Computed values

Q: What does PET-OMAD-S+D3(BJ) (machine-learned potential) give for HRhS₂ (space group No. 31) (+2% biaxial strain in the (010) plane, other dimensions held) (remark: without LO-TO splitting)?
A: The ω_max(Γ) is 2467 1/cm.